Simulation summary

HSE06-D3(BJ)//r²SCAN+rVV10 gives the reaction O-H* + HfCl4 → O-HfCl3* + HCl on low-cristobalite SiO₂(101) carrying 4.9 single (non-geminal) silanols per nm² (surface cell area 1.63 nm²) (remark: not checked against measurements) a reaction energy (from the separated reactants to the adsorbed products) of -0.93 eV, a reaction energy (from the separated reactants to the separated products) of -0.59 eV, a reaction energy (from the separated reactants to the separated products, with the surface annealed) of -0.70 eV and a desorption energy of the gaseous product of 0.34 eV.

RPBE//r²SCAN+rVV10 predicts that the reaction SnH2* → Sn* + H2(g) (elimination from an adsorbed fragment; the group's H leaves with one of its own H atoms) bridging neighbouring atoms of two dimers in one row (Si and Si) on otherwise uncovered silicon (001) surface with 2×1 periodicity (2.36 nm² supercell) (remark: not checked against measurements; a state with two lone dangling bonds may have a lower, spin-polarized form) has an activation barrier of 1.41 eV and a reverse barrier (from the adsorbed products) of 1.56 eV.

HSE06 on r²SCAN geometries gives an H atom (of a hydroxyl; nearest O at 0.987 and 1.90 Å; its O has Zn at 2.05 Å (which has 4 O), Zn at 2.05 Å (4 O), Zn at 2.15 Å (4 O)) at interstitial H (charge +1; as a hydroxyl; nearest metals Zn at 2.5 Å, Zn at 2.5 Å, Zn at 2.6 Å, Zn at 2.7 Å and Ga at 3.2 Å) in a-In–Ga–Zn–O with cation ratio In:Ga:Zn = 1:1:4 (remark: such values missed their lab check, which had only other elements; a learned potential made the glass) a quadrupole coupling C_Q of ²H of 0.233 MHz and a field-gradient asymmetry η of 0.02.

a collision-limit estimate on CCSD(T)//PBE0-D3(BJ) gives the gas-phase reaction PFCl2 → PCl2 + F (remark: not checked against measurements) a log10 of an upper bound on the high-pressure rate constant in s⁻¹ (200 °C) of -36.0, a log10 of an upper bound on the high-pressure rate constant in s⁻¹ (300 °C) of -26.8 and a log10 of an upper bound on the high-pressure rate constant in s⁻¹ (400 °C) of -20.3.

r2SCAN gives an In atom (neighbours O at 2.09, 2.09, 2.12, 2.13 and 2.23 Å; nearest metal Ga at 2.98 Å; 2.83 Å from the defect) at interstitial H (charge 0; as H on metal; nearest metals Zn at 1.7 Å, In at 2.6 Å, In at 2.8 Å, In at 3.0 Å and Ga at 3.2 Å) in a-InGaZnO₄ (low density, 4.75 g/cc) (remark: a learned potential made the glass; the structure isn't a minimum in HSE06; this form is never the stable one in HSE06) a net s spin on the atom (in its PAW sphere) of -0.002 electrons, a net p spin on the atom (in its PAW sphere) of -0.002 electrons and a net d spin on the atom (in its PAW sphere) of 0.000 electrons.

a mean-field microkinetic model on rev-vdW-DF2 (worse than guessing on published processes) predicts that the RuOF₄/AlH₃(N(CH₃)₃) thermal ALD process for Ru on Ru(0001) (doses: 10 Pa for 2 s then 100 Pa for 10 s, with 5 s purges) (remark: this model missed its lab check; no growth of Ru, with solid Al2O3 favoured; that may be false, as this functional puts deposition too far uphill; the co-reactant alone keeps depositing its own metal) has a net Ru growth per cycle (200 °C) of 0.00 atoms/nm².

HSE06 on r²SCAN geometries predicts that an O atom (bonded to 1 Ga and 3 Zn; 2.82 Å from the defect) at an O vacancy (charge 0; the missing O was bonded to 4 Zn; nearest metals Zn at 1.5 Å, Zn at 1.6 Å, Zn at 2.3 Å, Zn at 2.4 Å and Zn at 3.6 Å) in amorphous Ga-Zn-O with Ga:Zn = 1:5 (remark: such values missed their lab check; a learned potential made the glass) has a quadrupole coupling C_Q of ¹⁷O of -3.35 MHz.

LC-ωPBE-D3(BJ)/SMD//B3LYP-D4 gives the aqueous cleavage of the Si-Si bond of SiH3-SiH3 (a cluster model of silicon) by two HF (3 additional explicit water molecules, 1 M preassociated etchant, direct pathway without adduct formation) (remark: this method missed its lab check) a Gibbs energy of the reactant complex relative to the separated reactants (25 °C) of 27.0 kJ/mol, a Gibbs energy of the transition state relative to the separated reactants (Si-F forms, Si-Si breaks and 5 H transfers, 25 °C) of 132.3 kJ/mol and a Gibbs energy of the product complex relative to the separated reactants (25 °C) of -44.9 kJ/mol.

r²SCAN+rVV10 predicts that Pca2₁ HfO₂ with 6.25% Nd on cation sites, compensated by vacancies on 1.56% of O sites ((111) film, +2% biaxial strain, one Hf₃₀Nd₂O₆₃ SQS) has a density of 10.022 g/cm³ and an effective polar phonon frequency of 271 cm-1.

r²SCAN+rVV10 gives bis(tert-butylimido)bis(dimethylamido)molybdenum adsorbed on a full inhibitor layer of 3-hexyne (bound by hexyne → C6H9* + ½ H2; 3.4 per nm²) on bare tungsten(110) (surface cell area 1.48 nm²) a shortest distance from the molecule's H to an inhibitor's H of 2.19 Å, a height of the precursor's Mo above the undisturbed layer's top heavy atom of 3.9 Å and a net Bader charge of the adsorbed molecule of 0.02 e.

r2SCAN predicts that Niᵢ in ferroelectric orthorhombic HfO₂ has a distance from the Ni atom to its nearest neighbour, O (charge +4) of 1.83 Å, a distance from the Ni atom to its nearest neighbour, O (charge +3) of 1.82 Å, a distance from the Ni atom to its nearest neighbour, O (charge +2) of 1.91 Å, a distance from the Ni atom to its nearest neighbour, O (charge +1) of 1.90 Å, a distance from the Ni atom to its nearest neighbour, O (charge 0) of 1.83 Å and a distance from the Ni atom to its nearest neighbour, O (charge -2) of 2.00 Å.

optB88-vdW//rev-vdW-DF2 gives the reaction CH3NCH* → CH3N* + CH* on Si-terminated HfSi(210) (axes b < c < a) (remark: not checked against measurements) a reaction energy (each species adsorbed separately) of -0.97 eV.

harmonic transition-state theory on r²SCAN+rVV10//rev-vdW-DF2 predicts that Al(CH₃CH(CH₂)CH₃)I* → Al(CH₃CH(CH₂)CH₃)* + I* on Al-terminated Al₃Ta(110) (remark: the same calculation in rev-vdW-DF2 missed its lab check on barriers; no saddle was found on the path) has a log10 of the forward rate constant in s⁻¹ (200 °C) of 9.4, a log10 of the forward rate constant in s⁻¹ (300 °C) of 10.1, a log10 of the forward rate constant in s⁻¹ (400 °C) of 10.6 and a log10 of the backward rate constant in s⁻¹ (300 °C, per site at unit coverages) of 13.1.

r²SCAN+rVV10 predicts that Hf(NEt2)4 adsorbed on bare β-Mo2N(001) (molecular adsorption, coverage 0.69 nm⁻²) (remark: the surface is metastable, as it has a lower form) has a shortest bond from adsorbate Hf to surface Mo of 2.96 Å, a shortest bond from adsorbate N to surface Mo of 2.29 Å, a shortest bond from adsorbate Hf to surface N of 2.22 Å, a shortest bond from adsorbate H to surface Mo of 2.12 Å, a largest change in Hf-N bond length on adsorption of 0.290 Å and a largest change in C-N bond length on adsorption of 0.037 Å.

PBEsol on rescaled r²SCAN geometries gives hydrogen trapped by the aluminum vacancy in trigonal Ni₂Al₃ (P3̄m1) (lowest in energy of the symmetry-distinct Al sites, H–Ni coordination number 1) (remark: not checked against measurements; includes the vacancy's move to another kind of site) a binding energy of interstitial H to the vacancy (positive if they attract, without zero-point energy) of 0.79 eV and a binding energy of interstitial H to the vacancy (positive if they attract, with zero-point energy from r2SCAN) of 0.83 eV.

scalar-relativistic r²SCAN gives the isolated neutral Ca–Rb diatomic system (best candidate found for the electronic ground state) a highest occupied orbital energy (0.25 Å apart) of -2.73 eV, a highest occupied orbital energy (0.3 Å apart) of -2.63 eV, a highest occupied orbital energy (0.35 Å apart) of -2.57 eV, a highest occupied orbital energy (0.4 Å apart) of -2.95 eV, a highest occupied orbital energy (0.45 Å apart) of -2.80 eV and a highest occupied orbital energy (0.5 Å apart) of -2.74 eV.

LDA on rescaled PBEsol geometries predicts that the step along [001] on the (110) surface of MoSi2 (C11b structure, unreconstructed, one layer high, from the vicinal (310) surface with terraces 4.5 Å wide) (remark: the same calculation in r2SCAN+rVV10 missed its lab check) has a step formation energy per period of 1507 meV and a step formation energy per length of 193.4 meV/Å.

r²SCAN on HSE06 geometries predicts that Vac_Al in theta-Al₂O₃ (C2/m) (charge -2, spin 1/2, on the Al site with 4 O at a mean 1.77 Å, about Cs symmetry, nucleus: Al with 6 O at 1.85 to 2.02 Å, 1.9 Å from the atom with the most spin, mean of 2 alike) (remark: the isotropic part lacks core polarization) has an isotropic ²⁷Al hyperfine coupling a of -24.6 MHz and an axial ²⁷Al hyperfine coupling b (A∥ = a + 2b) of 1.02 MHz.

r²SCAN+rVV10 gives a free-standing (111) film of 5 cation layers cut from monoclinic (P21/c) Hf0.5Zr0.5O2 (Hf and Zr in alternate planes, bare) (remark: not checked against measurements) a mean cation Bader charge in cation layer 1 (counted from the surface, mean of both faces) of 2.62 e, a mean cation Bader charge in cation layer 2 (counted from the surface, mean of both faces) of 2.67 e and a mean cation Bader charge in cation layer 3 (counted from the surface, mean of both faces) of 2.66 e.

r²SCAN+rVV10 on rescaled rev-vdW-DF2 geometries predicts that Pt in place of one Rh atom 0.8 Å below the Si-terminated MnP-type RhSi(011) surface (axes b < a < c) (remark: the same calculation in rev-vdW-DF2 missed its lab check on pure metals) has a substitution energy (Pt taken from solid Pt, Rh returned to solid Rh) of -0.14 eV and a segregation energy (from the like site 3.3 Å deep, negative if this site is favored) of -0.25 eV.

HSE06 ΔSCF on r²SCAN+rVV10 geometries predicts that an O atom (in C5H6OZr; bonded to H and Zr, and to Zr of the surface) of the adsorbed product of the step (O)2Zr(C5H5)(NMe2)* + H2O → (O)2Zr(C5H5)(OH)* + HNMe2 (earlier: ZrCp(NMe2)3 binds at O-H and loses NMe2 as HNMe2, then the grafted group loses NMe2 as HNMe2 to another O-H) on hydroxylated monoclinic ZrO₂(1̄11) surface (4.5 bridging OH/nm²) (θ = 0.75 nm⁻²) (remark: its lab check passed, but had no case like this; the product may have lower forms) has a core-level O 1s binding energy (from the vacuum level of the adsorbate-free surface, calibrated to one measured line) of 535.82 eV and a core-level O 1s binding-energy shift (relative to the substrate's own line) of 1.19 eV.

RPBE//rev-vdW-DF2 predicts that MoO* → Mo* + O* on C-precovered Mo(110) (7.1 C/nm²) (supercell area of 1.12 nm²) (remark: the surface itself rearranges; the layer rearranges into a lower form than its reference; the layer has a lower arrangement that the search missed; the layer rearranges into a higher form than its reference, and a lower one may exist; the search may have missed a lower arrangement of the layer; may include a further rebuilding of the surface; only an estimate, as no saddle converged) has a reverse activation barrier from the separately adsorbed products of 1.05 eV.

CCSD(T)//ωB97X-D3(BJ) gives the gas-phase dissociative ionization e⁻ + SnMeBr3 → SnBr3⁺ + CH3 + 2 e⁻ (remark: not checked against measurements) a thermochemical threshold energy at 0 K of 11.04 eV.

PBE0-D3(BJ)//ωB97X-D3(BJ) predicts that gaseous RhCl2Br (name: bromodichlororhodium) (remark: not checked against measurements; a ground state's spin is unsure) has a vertical ionization energy of 9.70 eV, an adiabatic ionization energy of 9.51 eV, a vertical electron affinity of 3.02 eV and an adiabatic electron affinity of 4.11 eV.

LDA gives wurtzite AlN with 25% Sr and 25% Zr on the cation sublattice (zero stress, single Al₂₄Sr₁₂Zr₁₂N₄₈ SQS, monodomain state) (remark: not checked against measurements) an elastic constant C11 of 204 GPa, an elastic constant C12 of 119 GPa, an elastic constant C13 of 99 GPa, an elastic constant C33 of 145 GPa and an elastic constant C44 of 63 GPa.

r2SCAN gives Si-doped InP (F-43m, 3.1×10²⁰ cm⁻³, 1.56% of P sites substituted) (periodically arranged neutral impurities, cell dimensions from r2SCAN+rVV10 for the undoped crystal, no spin-orbit interaction) (remark: not checked against measurements) a band velocity relative to the undoped band's (corrected for the array's band folding, at the Fermi surface) of 0.90, a spectral weight kept by the unfolded band (at the Fermi surface) of 75 %, a share of the band on Si (at the Fermi surface) of 6.3 % and a share of the band on the replaced atom before doping (at the Fermi surface) of 1.2 %.

scalar-relativistic MP2 gives the isolated neutral Nb–In diatomic system (lowest state identified, atoms colliding head-on, vs. initial relative kinetic energy) (remark: not checked against measurements; less sure, as one determinant describes the pair poorly) a distance of closest approach (at 3 eV) of 1.987 Å and a distance of closest approach (at 10 eV) of 1.772 Å.

HISS gives (O₂)_i in amorphous In–Ga–Zn–O (In:Ga:Zn = 10:1:1) (at a site beside a void where it rests at charge 0 as a triplet O2 molecule, with O bonded to In at 2.54 Å, and O bonded to Zn at 2.39 Å) (remark: a learned potential made the glass; not checked against measurements, and a related check on crystals missed; one site in one model) a transition level below conduction band (0/-2) of 0.91 eV, a transition level below conduction band (0/-1) of 1.22 eV and a transition level below conduction band (-1/-2) of 0.60 eV.

PBE0-D3(BJ) on r²SCAN+rVV10 geometries predicts that one CO molecule in Si₄O₅N₂ with an amorphous structure (lowest-energy site in one cell, centered 3.04 Å from the nearest atom of the pristine glass, shortest contact C–O 2.93 Å) (remark: not checked against measurements; a learned potential made the glass; for the intact gas, which may also react with the glass; a lower site may be missing) has a solution energy (from the free gas, negative if bound) of -0.30 eV.

r2SCAN predicts that an O atom (bonded to 3 In; 3.00 Å from the defect) at an O vacancy holding one H (charge -1; as H on metal; the missing O was bonded to 2 In and 1 Ga; nearest metals In at 2.0 Å, In at 2.0 Å, In at 3.4 Å, In at 3.4 Å and In at 3.5 Å) in amorphous In-Ga-O with In:Ga = 3:1 (remark: such values missed their lab check; a learned potential made the glass; metals trap two of the electrons, and in HSE06 such forms are almost never as stable as charge +1) has a quadrupole coupling C_Q of ¹⁷O of 4.01 MHz and a field-gradient asymmetry η of 0.33.

HISS predicts that a Si dangling bond (backed by two Ge and one Si) with added S near the interface of HfO2/SiO2 on Si0.75Ge0.25(001) strained to Si (depth 0.6 Å in Si₀.₇₅Ge₀.₂₅, interface 4 = lower (001) Si₀.₇₅Ge₀.₂₅ face meeting SiO₂) (remark: one site in one model; a metastable level in HSE06; a lower structure may be missing; the passivant also bonds to other atoms; the same calculation in HSE06 missed its lab check) has a transition level above valence band of Si0.75Ge0.25 (+1/0) of 0.36 eV.

r²SCAN+rVV10//rev-vdW-DF2 predicts that CsCl-type RuSi(110) slab with Ru/Si termination and a NH₂ adsorbate layer (supercell area of 0.97 nm²) (remark: not checked against measurements; the surface itself rearranges) has a mean formation energy per adsorbate (16.5 per nm², against NH3(g) and H2(g)) of 0.47 eV.